Formula & System & Theory & Remark & d(W–O) at the TS (bond formed) [Å] & d(H–O) at the TS (bond formed) [Å] & d(H–Cl) at the TS (bond formed) [Å] & Transition-state interatomic distance of the O–H bond broken in the reaction, smaller of two values [Å] & R(O-H) in the transition-state geometry, longer of the two bonds broken [Å] & Transition-state interatomic distance of the W–Cl bond broken in the reaction [Å] \\
\hline
hydroxylated (101) surface of α-cristobalite SiO$_2$, 4.9 OH nm⁻², all single silanols & reaction O-WCl4* + H2O2 → O-WCl3(OOH)* + HCl (co-reactant's ligand exchange; following O-H* + WCl5 → O-WCl4* + HCl; the grafted W is bonded to one O and one OH of the surface), cell cross-section 1.63 nm² parallel to the surface & r²SCAN+rVV10 & the saddle may be that of another motion & 1.93 & 0.97 & 1.31 & 1.70 & 2.01 & 3.80 \\